DFT results

Formula  System  Theory  Remark  Electronic energy of the post-reaction complex with respect to the separated reactants [kJ mol⁻¹]
reaction of H₃O⁺(aq) with the low-k SiOCH model cluster Si(CH₃)₃-OH that hydrolyzes the Si–O bond  3 further explicit waters, etchant at 1 mol/L, direct path with no adduct  ωB97M-V/SMD//B3LYP-D4  this method missed its lab check; a structure keeps a stray imaginary mode; probably too high, as the hydronium must stay beside the bond  -33.6
aqueous reaction between the OH⁻ anion and Si(SiH₃)₃-H (a cluster analogue of silicon) that breaks the Si–H bond  2 further explicit waters, etchant at 1 mol/L, associative path  ωB97M-V/SMD//B3LYP-D4  this method missed its lab check  -85.0
Si-N bond breaking by 2 HF (aqueous, Si3N4 cluster model Si(NHSiH₃)(NH₂)₂-NH₂)  3 further explicit waters, etchant at 1 mol/L, its parts already together, associative path  ωB97M-V/SMD//B3LYP-D4  this method missed its lab check  -211.5
the aqueous cleavage of the Ge-Ge bond of Ge(OH)3-GeH3 (a cluster model of germanium) by F⁻ with NH4⁺  3 further explicit waters, etchant at 1 mol/L, its parts already together, associative path  ωB97M-V/SMD//B3LYP-D4  this method missed its lab check  -10.3